* vacuum-separated HfO$_{2}$ (210) slab containing 3 cation planes and constructed from the antipolar orthorhombic structure (space group Pbca), hkl relative to a 10.0 Å × 5.2 Å × 5.0 Å cell, unpassivated: r2SCAN on r2SCAN+rVV10 geometries (remark: not checked against measurements; it may have no barrier to the lower form; only metastable) surface energy (mean of both faces) 2.02 J/m2, energy relative to the bulk monoclinic (P21/c) phase 1575.2 meV per cation, magnitude of the difference between its faces' vacuum levels 0.04 eV
* free-standing ZrO$_{2}$ slab (parent phase: polar orthorhombic Pca21, orientation: (001), cation layers: 12), polar axis along c, 2 H$_{2}$O adsorbed on each surface and 1 H⁺ transferred from the positive to the negative surface per 27 Å² cell: LDA on r2SCAN+rVV10 geometries (remark: not checked against measurements) surface energy (mean of both faces, relative to the crystal and free H2O at 0 K) -0.60 J/m2, energy relative to the bulk monoclinic (P21/c) phase and free H2O at 0 K -43.1 meV per cation, energy of the crystal that it was cut from relative to the bulk monoclinic (P21/c) phase 40.1 meV per cation
* t-Hf$_{0.5}$Zr$_{0.5}$O$_{2}$ (112) slab in vacuum (P42/nmc, 8 cation layers), Miller indices referred to a 3.6 × 3.6 × 5.2 Å cell, alternating Hf and Zr planes, 1 HF adsorbed per 37 Å² cell on each surface: r2SCAN+rVV10 (remark: not checked against measurements; it may have no barrier to the lower form; only metastable) surface energy (mean of both faces, relative to the crystal and free HF at 0 K) 0.68 J/m2, energy relative to the bulk monoclinic (P21/c) phase and free HF at 0 K 288.5 meV per cation, energy above the lowest structure found for this film 20 meV per cation
* a free-standing (101) film of 4 cation layers cut from anatase (I41/amd) TiO2, 2×1 cell, with 2 × (O replaced by 2 F) on each face per 39 Å² cell: r2SCAN on r2SCAN+rVV10 geometries (remark: not checked against measurements) surface energy (mean of both faces, relative to the crystal and free HF and H2O at 0 K) -0.59 J/m2, energy change from the bare film (per O replaced by 2 F, taking up HF and giving off H2O, negative if favorable) -1.522 eV, magnitude of the difference between its faces' vacuum levels 0.00 eV